Simulation summary

Q: What does PBEsol give for the (010) surface of VW (Cmmm) (6.6 Å film)?
A: The mean nearest-neighbour distance is 2.614 Å, the distance between the top and bottom atomic planes of the slab is 4.359 Å and the shortest interatomic contact is 2.600 Å.

Q: What does PBE give for the (110) surface of TiNbGe4 (F222) (4.4 Å film)?
A: The mean nearest-neighbour distance is 2.547 Å, the distance between the top and bottom atomic planes of the slab is 3.886 Å and the shortest interatomic contact is 2.531 Å.

Q: What does PBE give for a fluorite-type PtIn2(111) slab (film thickness 14.9 Å)?
A: The mean nearest-neighbour distance is 2.792 Å, the distance between the top and bottom atomic planes of the slab is 13.03 Å and the shortest interatomic contact is 2.782 Å.

Q: What does PBE give for a TiNbB2(100) slab (Pmn2_1) (film thickness 4.6 Å)?
A: The mean nearest-neighbour distance is 2.041 Å, the distance between the top and bottom atomic planes of the slab is 3.098 Å and the shortest interatomic contact is 1.746 Å.

Q: What does PBEsol give for an ordered ZnS0.6Se0.4(11-20) slab (R3m) (film thickness 5.8 Å)?
A: The mean nearest-neighbour distance is 2.292 Å, the distance between the top and bottom atomic planes of the slab is 4.289 Å and the shortest interatomic contact is 2.238 Å.

Task: estimate the PBE result for a NbMoCN(11-20) slab (P6_3mc) (film thickness 4.4 Å).
Answer: mean nearest-neighbour distance 2.069 Å, distance between the top and bottom atomic planes of the slab 2.811 Å and shortest interatomic contact 1.986 Å

Task: estimate the PBEsol result for an YNi2B2C(100) slab (I4/mmm) (film thickness 5.3 Å).
Answer: mean nearest-neighbour distance 1.821 Å, distance between the top and bottom atomic planes of the slab 3.706 Å and shortest interatomic contact 1.451 Å

Q: What does PBE+D3(BJ) give for an atomically thin sheet of Hf2ZrS3Se3 (Cm) (thickness of 2 layers)?
A: The mean nearest-neighbour distance is 2.584 Å, the vertical height h between the lowest and highest atoms is 9.194 Å and the avg. interlayer spacing is 5.952 Å.